Relaxed structures from a DFT study of Os on Au's site at the 1/2⟨110⟩ 60° dislocation in Au (Fm-3m)

They can include metastable forms and reference structures, such as a clean host or a free molecule. Learned potentials proposed many of the starting structures, and made any amorphous part.

The defect in the dipole's cell (Au629Os), relaxed in PBEsol with the first 423 atoms held:
630
Lattice="43.9403 0 -0.7218 1.2405 28.2963 0.7132 0 0 8.6613" pbc="T T T"
Au 20.598 1.246 -0.286
Au 22.343 3.484 -0.265
Au 42.462 10.467 -0.264
Au 44.093 12.923 -0.321
Au 29.203 5.614 -0.243
Au 34.266 5.583 -0.192
Au 24.117 5.735 -0.234
Au 30.933 7.942 -0.177
Au 25.957 8.037 -0.189
Au 40.888 8.031 -0.162
Au 37.557 10.347 -0.157
Au 39.202 12.779 -0.186
Au 41.219 1.049 -0.068
Au 39.33 5.637 -0.109
Au 35.922 7.942 -0.146
Au 32.637 10.303 -0.128
Au 27.719 10.375 -0.126
Au 42.842 3.41 -0.025
Au 24.541 12.894 -0.036
Au 21.354 15.452 0.074
Au 19.93 20.302 0.224
Au 3.418 10.666 0.269
Au 1.867 8.208 0.388
Au 1.799 15.387 0.369
Au 20.11 27.293 0.397
Au 0.494 5.775 0.713
Au 44.384 24.811 0.692
Au 2.457 1.239 0.805
Au 4.097 3.591 0.917
Au 7.662 1.351 1.085
Au 18.012 1.334 1.193
Au 12.848 1.4 1.218
Au 19.751 3.582 1.217
Au 31.735 5.588 1.218
Au 26.666 5.664 1.198
Au 21.545 5.822 1.233
Au 5.761 5.899 1.224
Au 43.357 8.107 1.224
Au 40.011 10.398 1.245
Au 41.647 12.837 1.196
Au 43.294 15.285 1.17
Au 9.334 3.659 1.262
Au 14.542 3.7 1.284
Au 36.798 5.597 1.295
Au 16.305 5.97 1.303
Au 33.429 7.931 1.283
Au 28.44 7.978 1.257
Au 38.409 7.977 1.301
Au 23.492 8.119 1.263
Au 18.646 8.322 1.307
Au 30.175 10.324 1.317
Au 35.1 10.313 1.308
Au 25.274 10.454 1.323
Au 43.805 1.14 1.448
Au 40.27 3.332 1.357
Au 41.872 5.698 1.374
Au 11.007 5.981 1.366
Au 9.122 8.33 1.445
Au 13.89 8.419 1.369
Au 20.42 10.669 1.357
Au 15.572 10.831 1.417
Au 22.11 13.006 1.426
Au 10.721 10.801 1.496
Au 12.356 13.234 1.533
Au 17.24 13.196 1.471
Au 18.917 15.545 1.533
Au 4.005 22.616 1.545
Au 2.067 27.171 1.468
Au 5.866 10.718 1.619
Au 7.485 13.149 1.627
Au 9.132 15.587 1.625
Au 14.023 15.634 1.564
Au 20.619 17.889 1.6
Au 10.79 18.008 1.618
Au 15.715 18.008 1.606
Au 7.477 20.34 1.625
Au 12.456 20.394 1.639
Au 9.081 22.722 1.625
Au 5.604 24.982 1.56
Au 7.237 27.334 1.633
Au 4.296 8.295 1.67
Au 4.246 15.476 1.737
Au 5.88 17.917 1.686
Au 2.531 20.204 1.712
Au 17.445 20.357 1.665
Au 14.144 22.739 1.703
Au 19.211 22.674 1.725
Au 10.732 25.063 1.705
Au 0.971 10.565 1.813
Au 2.598 13.026 1.765
Au 0.98 17.745 1.847
Au 20.953 24.951 1.775
Au 15.841 25.058 1.786
Au 12.407 27.382 1.825
Au 17.54 27.356 1.858
Au 43.414 27.073 2.108
Au 1.488 3.501 2.22
Au 3.093 5.848 2.314
Au 5.052 1.319 2.366
Au 20.598 1.246 2.601
Au 10.262 1.38 2.627
Au 22.343 3.484 2.622
Au 6.723 3.623 2.591
Au 29.203 5.614 2.644
Au 42.462 10.467 2.623
Au 44.093 12.923 2.566
Au 44.024 20.101 2.555
Au 15.429 1.388 2.66
Au 11.938 3.695 2.737
Au 17.148 3.66 2.698
Au 34.266 5.583 2.695
Au 24.117 5.735 2.653
Au 18.942 5.908 2.709
Au 30.933 7.942 2.711
Au 35.922 7.942 2.741
Au 25.957 8.037 2.698
Au 40.888 8.031 2.725
Au 21.054 8.219 2.725
Au 37.557 10.347 2.73
Au 39.202 12.779 2.701
Au 41.219 1.049 2.819
Au 39.33 5.637 2.779
Au 8.383 5.939 2.796
Au 13.651 5.997 2.784
Au 11.514 8.386 2.846
Au 16.263 8.397 2.781
Au 32.637 10.303 2.759
Au 27.719 10.375 2.761
Au 22.843 10.556 2.78
Au 17.998 10.77 2.828
Au 42.842 3.41 2.863
Au 13.146 10.839 2.897
Au 24.541 12.894 2.851
Au 19.678 13.114 2.891
Au 14.798 13.238 2.943
Au 1.439 22.538 2.922
Au 3.031 24.902 2.941
Au 6.713 8.3 2.967
Au 8.297 10.752 2.992
Au 9.92 13.196 3.019
Au 21.354 15.452 2.961
Au 11.576 15.624 3.033
Au 16.472 15.608 2.99
Au 18.173 17.963 3.049
Au 6.548 22.679 3.028
Au 4.653 27.264 2.984
Au 5.044 13.1 3.134
Au 6.69 15.538 3.118
Au 8.333 17.971 3.086
Au 13.252 18.023 3.052
Au 4.998 20.283 3.091
Au 19.93 20.302 3.111
Au 9.963 20.378 3.069
Au 14.952 20.387 3.098
Au 11.613 22.74 3.112
Au 8.168 25.039 3.072
Au 3.418 10.666 3.156
Au 3.428 17.845 3.199
Au 16.676 22.719 3.165
Au 18.393 25.019 3.232
Au 13.289 25.069 3.204
Au 9.827 27.364 3.191
Au 1.867 8.208 3.275
Au 1.799 15.387 3.256
Au 20.11 27.293 3.284
Au 14.975 27.384 3.3
Au 0.494 5.775 3.6
Au 44.384 24.811 3.579
Au 2.457 1.239 3.692
Au 4.097 3.591 3.804
Au 7.662 1.351 3.972
Au 18.012 1.334 4.08
Au 12.848 1.4 4.105
Au 19.751 3.582 4.104
Au 9.334 3.659 4.149
Au 31.735 5.588 4.105
Au 26.666 5.664 4.085
Au 21.545 5.822 4.12
Au 5.761 5.899 4.111
Au 28.44 7.978 4.144
Au 43.357 8.107 4.111
Au 40.011 10.398 4.132
Au 41.647 12.837 4.083
Au 43.294 15.285 4.057
Au 40.27 3.332 4.244
Au 14.542 3.7 4.171
Au 36.798 5.597 4.182
Au 16.305 5.97 4.191
Au 33.429 7.931 4.17
Au 38.409 7.977 4.188
Au 23.492 8.119 4.15
Au 18.646 8.322 4.194
Au 30.175 10.324 4.204
Au 35.1 10.313 4.195
Au 25.274 10.454 4.21
Au 20.42 10.669 4.245
Au 43.805 1.14 4.335
Au 41.872 5.698 4.261
Au 11.007 5.981 4.253
Au 9.122 8.33 4.332
Au 13.89 8.419 4.257
Au 15.572 10.831 4.304
Au 22.11 13.006 4.313
Au 10.721 10.801 4.383
Au 12.356 13.234 4.42
Au 17.24 13.196 4.358
Au 18.917 15.545 4.42
Au 4.005 22.616 4.433
Au 5.604 24.982 4.447
Au 2.067 27.171 4.355
Au 5.866 10.718 4.506
Au 7.485 13.149 4.514
Au 9.132 15.587 4.512
Au 14.023 15.634 4.451
Au 20.619 17.889 4.487
Au 10.79 18.008 4.505
Au 15.715 18.008 4.493
Au 7.477 20.34 4.512
Au 12.456 20.394 4.526
Au 9.081 22.722 4.512
Au 7.237 27.334 4.52
Au 4.296 8.295 4.557
Au 4.246 15.476 4.624
Au 5.88 17.917 4.573
Au 2.531 20.204 4.599
Au 17.445 20.357 4.552
Au 14.144 22.739 4.59
Au 19.211 22.674 4.612
Au 10.732 25.063 4.592
Au 0.971 10.565 4.7
Au 2.598 13.026 4.652
Au 0.98 17.745 4.734
Au 20.953 24.951 4.662
Au 15.841 25.058 4.673
Au 12.407 27.382 4.712
Au 17.54 27.356 4.746
Au 43.414 27.073 4.996
Au 1.488 3.501 5.107
Au 3.093 5.848 5.201
Au 5.052 1.319 5.253
Au 44.024 20.101 5.442
Au 20.598 1.246 5.488
Au 10.262 1.38 5.514
Au 15.429 1.388 5.547
Au 22.343 3.484 5.51
Au 6.723 3.623 5.478
Au 29.203 5.614 5.531
Au 24.117 5.735 5.54
Au 42.462 10.467 5.51
Au 44.093 12.923 5.453
Au 11.938 3.695 5.624
Au 17.148 3.66 5.586
Au 34.266 5.583 5.582
Au 18.942 5.908 5.596
Au 30.933 7.942 5.598
Au 35.922 7.942 5.628
Au 25.957 8.037 5.586
Au 40.888 8.031 5.612
Au 21.054 8.219 5.612
Au 32.637 10.303 5.647
Au 37.557 10.347 5.617
Au 27.719 10.375 5.648
Au 39.202 12.779 5.588
Au 41.219 1.049 5.706
Au 39.33 5.637 5.666
Au 8.383 5.94 5.683
Au 13.651 5.997 5.671
Au 11.514 8.386 5.733
Au 16.263 8.397 5.668
Au 22.843 10.556 5.667
Au 17.998 10.77 5.715
Au 24.541 12.894 5.738
Au 42.842 3.41 5.75
Au 13.145 10.839 5.784
Au 19.678 13.114 5.778
Au 14.798 13.238 5.83
Au 21.354 15.452 5.848
Au 1.439 22.538 5.809
Au 3.031 24.902 5.828
Au 6.713 8.3 5.855
Au 8.297 10.752 5.879
Au 9.92 13.196 5.906
Au 11.576 15.624 5.92
Au 16.472 15.608 5.877
Au 13.252 18.023 5.939
Au 18.173 17.963 5.936
Au 6.548 22.679 5.916
Au 4.653 27.264 5.871
Au 3.418 10.666 6.043
Au 5.044 13.1 6.021
Au 6.69 15.538 6.005
Au 8.333 17.971 5.973
Au 4.998 20.283 5.978
Au 19.93 20.302 5.998
Au 9.963 20.378 5.956
Au 14.952 20.387 5.985
Au 11.613 22.74 5.999
Au 8.168 25.039 5.959
Au 1.799 15.387 6.143
Au 3.428 17.845 6.086
Au 16.676 22.719 6.052
Au 18.393 25.019 6.119
Au 13.289 25.069 6.091
Au 9.827 27.364 6.078
Au 1.867 8.208 6.162
Au 20.11 27.293 6.171
Au 14.975 27.384 6.187
Au 0.494 5.775 6.487
Au 44.384 24.811 6.466
Au 2.457 1.239 6.579
Au 4.097 3.591 6.692
Au 7.662 1.351 6.859
Au 43.294 15.285 6.944
Au 18.012 1.334 6.968
Au 12.848 1.4 6.992
Au 19.751 3.582 6.991
Au 9.334 3.659 7.037
Au 31.735 5.588 6.992
Au 26.666 5.664 6.973
Au 21.545 5.822 7.007
Au 5.761 5.899 6.998
Au 28.44 7.978 7.031
Au 23.492 8.119 7.038
Au 43.357 8.107 6.999
Au 40.011 10.398 7.019
Au 41.647 12.837 6.971
Au 40.27 3.332 7.131
Au 14.542 3.7 7.058
Au 36.798 5.597 7.069
Au 41.872 5.698 7.149
Au 11.007 5.981 7.14
Au 16.305 5.97 7.078
Au 33.429 7.931 7.057
Au 38.409 7.977 7.075
Au 18.646 8.322 7.081
Au 13.89 8.419 7.144
Au 30.175 10.324 7.091
Au 35.1 10.313 7.083
Au 25.274 10.454 7.098
Au 20.42 10.669 7.131
Au 43.805 1.14 7.223
Au 9.122 8.33 7.219
Au 15.572 10.831 7.191
Au 22.11 13.006 7.2
Au 17.24 13.196 7.245
Au 2.067 27.171 7.242
Au 10.721 10.801 7.27
Au 12.356 13.234 7.307
Au 18.917 15.545 7.307
Au 14.023 15.634 7.338
Au 4.005 22.616 7.32
Au 5.604 24.982 7.334
Au 4.296 8.295 7.444
Au 5.866 10.718 7.393
Au 7.485 13.149 7.402
Au 9.132 15.587 7.399
Au 20.619 17.889 7.374
Au 10.79 18.008 7.392
Au 15.715 18.008 7.38
Au 7.477 20.34 7.399
Au 12.456 20.394 7.413
Au 17.445 20.357 7.439
Au 9.081 22.722 7.399
Au 7.237 27.334 7.407
Au 2.598 13.026 7.539
Au 4.246 15.476 7.511
Au 5.88 17.917 7.461
Au 2.531 20.204 7.486
Au 14.144 22.739 7.477
Au 19.211 22.674 7.499
Au 20.953 24.951 7.549
Au 10.732 25.063 7.479
Au 0.971 10.565 7.586
Au 0.98 17.745 7.621
Au 15.841 25.058 7.56
Au 12.407 27.382 7.599
Au 17.54 27.356 7.633
Au 43.414 27.073 7.883
Au 1.488 3.502 7.994
Au 5.052 1.319 8.14
Au 3.093 5.848 8.088
Au 44.024 20.101 8.33
Au 10.262 1.38 8.401
Au 15.429 1.388 8.434
Au 6.723 3.623 8.365
Au 11.938 3.695 8.511
Au 17.148 3.66 8.472
Au 18.942 5.908 8.483
Au 21.054 8.219 8.499
Au 8.383 5.939 8.569
Au 13.651 5.997 8.558
Au 11.514 8.386 8.62
Au 16.263 8.397 8.555
Au 22.843 10.556 8.554
Au 17.998 10.77 8.602
Au 6.713 8.3 8.741
Au 13.146 10.839 8.671
Au 19.678 13.114 8.665
Au 14.798 13.238 8.717
Au 1.439 22.538 8.695
Au 3.031 24.902 8.715
Au 8.297 10.752 8.766
Au 9.92 13.196 8.793
Au 11.576 15.624 8.807
Au 16.472 15.608 8.764
Au 13.252 18.023 8.826
Au 18.173 17.963 8.823
Au 9.963 20.378 8.843
Au 6.548 22.679 8.802
Au 8.168 25.039 8.846
Au 4.653 27.264 8.757
Au 5.044 13.1 8.908
Au 6.69 15.538 8.892
Au 8.333 17.971 8.86
Au 4.998 20.283 8.865
Au 14.952 20.387 8.872
Au 11.613 22.74 8.886
Au 16.676 22.719 8.939
Au 3.428 17.845 8.973
Au 18.393 25.019 9.006
Au 13.289 25.069 8.977
Au 9.827 27.364 8.965
Au 14.975 27.384 9.074
Au 30.896 0.949 -0.38
Au 25.761 1.042 -0.361
Au 36.045 0.951 -0.278
Au 27.48 3.314 -0.309
Au 32.586 3.258 -0.284
Au 37.708 3.278 -0.156
Au 40.847 15.216 -0.199
Au 42.47 17.648 -0.216
Au 29.424 12.728 -0.066
Au 34.315 12.703 -0.105
Au 35.97 15.121 -0.087
Au 37.593 17.566 -0.056
Au 31.097 15.102 -0.015
Au 26.219 15.231 0.034
Au 32.735 17.519 0.035
Au 39.174 20.027 -0.021
Au 27.9 17.568 0.098
Au 23.05 17.791 0.144
Au 29.613 19.93 0.144
Au 34.363 19.943 0.091
Os 32.251 22.353 0.143
Au 37.449 22.373 0.125
Au 24.834 20.127 0.199
Au 26.981 22.424 0.21
Au 33.901 24.618 0.191
Au 28.713 24.679 0.225
Au 21.762 22.609 0.271
Au 39.135 24.687 0.307
Au 23.536 24.854 0.3
Au 30.439 26.944 0.261
Au 35.596 26.927 0.289
Au 25.276 27.089 0.322
Au 40.816 26.991 0.541
Au 42.774 22.467 0.585
Au 33.469 0.945 1.092
Au 28.333 0.975 1.065
Au 23.184 1.138 1.117
Au 30.032 3.275 1.135
Au 35.145 3.259 1.212
Au 24.92 3.386 1.15
Au 38.638 0.98 1.279
Au 36.76 12.731 1.305
Au 38.406 15.17 1.306
Au 40.022 17.604 1.32
Au 41.592 20.025 1.281
Au 31.87 12.7 1.363
Au 26.978 12.794 1.391
Au 33.533 15.106 1.395
Au 35.166 17.523 1.435
Au 28.656 15.139 1.454
Au 23.785 15.339 1.499
Au 30.322 17.512 1.515
Au 32.002 19.978 1.548
Au 36.762 19.982 1.489
Au 25.472 17.673 1.567
Au 27.237 20.011 1.617
Au 34.776 22.337 1.559
Au 29.684 22.36 1.588
Au 31.361 24.624 1.613
Au 36.524 24.652 1.648
Au 22.397 20.23 1.662
Au 40.095 22.417 1.67
Au 24.347 22.52 1.691
Au 26.132 24.749 1.706
Au 33.028 26.937 1.705
Au 27.862 27.001 1.732
Au 38.209 26.964 1.82
Au 22.69 27.197 1.807
Au 41.768 24.721 1.986
Au 25.764 1.041 2.528
Au 30.896 0.95 2.505
Au 36.052 0.959 2.609
Au 27.48 3.317 2.577
Au 32.587 3.258 2.603
Au 37.709 3.279 2.731
Au 40.847 15.217 2.688
Au 42.47 17.648 2.671
Au 29.423 12.727 2.822
Au 34.315 12.704 2.782
Au 35.97 15.124 2.799
Au 37.59 17.566 2.832
Au 31.097 15.1 2.873
Au 26.218 15.229 2.921
Au 32.735 17.517 2.918
Au 39.172 20.028 2.866
Au 27.896 17.568 2.985
Au 23.05 17.792 3.031
Au 29.624 19.935 3.028
Au 34.381 19.925 2.987
Au 32.238 22.355 3.013
Au 37.44 22.374 3
Au 24.836 20.127 3.088
Au 26.987 22.431 3.086
Au 28.749 24.669 3.101
Au 33.958 24.658 3.093
Au 30.453 26.935 3.141
Au 21.766 22.61 3.16
Au 39.14 24.689 3.193
Au 23.538 24.855 3.188
Au 35.625 26.952 3.176
Au 25.279 27.088 3.21
Au 40.821 26.993 3.428
Au 42.77 22.467 3.473
Au 28.334 0.975 3.95
Au 33.473 0.949 3.981
Au 23.184 1.138 4.004
Au 30.033 3.272 4.023
Au 24.92 3.387 4.037
Au 35.146 3.262 4.1
Au 38.641 0.982 4.167
Au 31.871 12.696 4.249
Au 36.759 12.732 4.192
Au 38.406 15.168 4.193
Au 40.021 17.604 4.207
Au 41.592 20.026 4.167
Au 26.979 12.796 4.279
Au 28.657 15.143 4.341
Au 33.531 15.102 4.285
Au 35.162 17.515 4.326
Au 23.786 15.341 4.386
Au 30.322 17.509 4.399
Au 36.771 19.984 4.382
Au 25.474 17.676 4.455
Au 31.993 19.938 4.451
Au 27.245 20.022 4.502
Au 22.396 20.23 4.548
Au 34.847 22.342 4.459
Au 29.595 22.361 4.499
Au 31.346 24.638 4.523
Au 36.548 24.663 4.538
Au 40.08 22.415 4.555
Au 24.36 22.523 4.577
Au 26.142 24.75 4.592
Au 33.029 26.946 4.591
Au 27.871 26.996 4.617
Au 38.218 26.969 4.708
Au 22.691 27.196 4.693
Au 41.768 24.719 4.875
Au 30.897 0.948 5.396
Au 25.762 1.043 5.413
Au 36.054 0.96 5.497
Au 27.48 3.316 5.465
Au 32.587 3.258 5.491
Au 37.71 3.28 5.619
Au 40.847 15.216 5.575
Au 42.47 17.648 5.558
Au 29.423 12.728 5.709
Au 34.315 12.702 5.67
Au 35.97 15.125 5.687
Au 37.591 17.565 5.718
Au 31.097 15.099 5.759
Au 26.219 15.228 5.808
Au 32.737 17.517 5.816
Au 39.173 20.026 5.755
Au 27.896 17.569 5.872
Au 23.05 17.791 5.917
Au 29.624 19.936 5.919
Au 34.379 19.928 5.856
Au 32.227 22.362 5.937
Au 37.437 22.373 5.911
Au 33.957 24.658 5.947
Au 24.837 20.127 5.971
Au 26.989 22.431 5.995
Au 21.767 22.609 6.044
Au 28.751 24.667 6.003
Au 30.453 26.935 6.04
Au 39.134 24.687 6.082
Au 23.537 24.855 6.075
Au 35.624 26.953 6.065
Au 25.278 27.089 6.095
Au 40.817 26.991 6.316
Au 42.772 22.466 6.358
Au 28.332 0.976 6.836
Au 33.47 0.944 6.869
Au 23.184 1.138 6.891
Au 30.032 3.274 6.909
Au 24.919 3.388 6.924
Au 35.145 3.258 6.988
Au 38.636 0.979 7.055
Au 31.871 12.698 7.136
Au 36.759 12.733 7.078
Au 38.406 15.169 7.081
Au 40.022 17.603 7.093
Au 41.592 20.024 7.054
Au 26.978 12.794 7.166
Au 28.656 15.141 7.228
Au 33.532 15.104 7.171
Au 35.166 17.522 7.217
Au 23.785 15.339 7.273
Au 30.323 17.514 7.284
Au 25.472 17.672 7.341
Au 36.762 19.983 7.272
Au 27.237 20.01 7.388
Au 31.997 19.98 7.354
Au 22.398 20.228 7.433
Au 34.77 22.344 7.359
Au 29.679 22.363 7.409
Au 40.094 22.416 7.442
Au 31.36 24.626 7.437
Au 36.52 24.653 7.429
Au 24.347 22.52 7.465
Au 26.133 24.748 7.476
Au 33.029 26.935 7.478
Au 27.862 27.001 7.499
Au 38.205 26.963 7.598
Au 22.69 27.197 7.58
Au 41.766 24.72 7.76
